LaUO4 (R-3m)
functional: DFT-r2SCAN
shear modulus: 64 GPa
elastic modulus: 172 GPa

LaSbS3 (P21/c)
functional: DFT-r2SCAN
shear modulus: 19 GPa
elastic modulus: 47 GPa

Nb5As4 (I4/m)
functional: DFT-r2SCAN
shear modulus: 67 GPa
elastic modulus: 169 GPa

Sc2Pt (Pnma)
functional: DFT-r2SCAN
shear modulus: 29 GPa
elastic modulus: 78 GPa

SrNi3 (R-3m)
functional: DFT-r2SCAN
shear modulus: 39 GPa
elastic modulus: 103 GPa

Ag2SnTeSe2 (Cmc21)
functional: r²SCAN+rVV10
shear modulus: 11 GPa
elastic modulus: 30 GPa

Ta3S2 (Aem2)
functional: DFT-r2SCAN
shear modulus: 76 GPa
elastic modulus: 191 GPa

V6CoGe (Pm-3)
functional: DFT-r2SCAN
shear modulus: 96 GPa
elastic modulus: 248 GPa

Sn3As2Te2S4 (R-3m)
functional: r²SCAN+rVV10
shear modulus: 26 GPa
elastic modulus: 66 GPa

Zr4CuGe (I422)
functional: DFT-r2SCAN
shear modulus: 42 GPa
elastic modulus: 112 GPa

HgCdTe2 (P-4m2)
functional: DFT-r2SCAN
shear modulus: 14 GPa
elastic modulus: 37 GPa

Dy4TcGa12 (Im-3m)
functional: DFT-r2SCAN
shear modulus: 45 GPa
elastic modulus: 117 GPa

TiW3 (Immm)
functional: DFT-r2SCAN
shear modulus: 94 GPa
elastic modulus: 252 GPa

YSc2AsTe3 (P21/m)
functional: r²SCAN+rVV10
shear modulus: 30 GPa
elastic modulus: 74 GPa

In3PTe3 (Pmn21)
functional: r²SCAN+rVV10
shear modulus: 18 GPa
elastic modulus: 46 GPa

NbPdB (Cmcm)
functional: r²SCAN+rVV10
shear modulus: 122 GPa
elastic modulus: 314 GPa